DFT results

crystal  system  method  mean length of its F-Al bonds to the surface (before the kick) [Å]  Bader charge of the kicked F (before the kick) [e]  mean Bader charge of the Al bonded to it (before the kick) [e]
fluorinated α-Al2O3(0001), with 15.3 bridging F per nm²  recoil ejection of F from the surface, fluorine at the very top of the slab, attached through 2 F–Al bonds, recoiling perpendicularly outward, 0 K, 1.37 nm² cell  r²SCAN  1.80  -0.86  2.52